r²SCAN+rVV10 gives Ge/Al(100) (single adatom) a distance to the nearest Al atom (at its lowest site) of 2.63 Å, a height above the clean surface's outermost atom (at its lowest site) of 1.70 Å and a magnitude of its Hirshfeld spin moment (at its lowest site) of 0.00 μB.